At the DFT-HSE06 level, tetragonal LiCuP2N4 (space group I-4, No. 82) shows a calculated direct gap E_g^dir of 4.07 eV.

At the r2SCAN+U level, Ce2Cl4F (space group Ama2) shows a calculated direct gap E_g^dir of 0.56 eV.